Calculated properties

Crystal & Symmetry & System & Method & Remark & Relative energy E_rel (reference: P213 structure) [meV atom⁻¹] \\
\hline
stishovite (silica) & - & - & LDA & doubtful: it includes the strain energy of another functional's geometry & -5.61 \\
hexagonal iron monosilicide & P63/mmc & initial structure: wurtzite & PBE & doubtful: it includes the strain energy of another functional's geometry & 789.4 \\
orthorhombic cobalt monosilicide & Pmmn & - & PBE & doubtful: it includes the strain energy of another functional's geometry & 186.0 \\
tetragonal ruthenium monosilicide & P4/nmm & - & PBEsol & doubtful: it includes the strain energy of another functional's geometry & 176.1 \\